Calculated properties

Crystal & Functional & Trap depth of the first electron [eV] & Correlation energy (U) [eV] \\
\hline
fourfold-coordinated vacancy next to Ti and Mg in polar HfO$_2$ at Δμ(O) = −4.5 eV & VASP (PBEsol, Makov-Payne) & 1.29 & 0.527 \\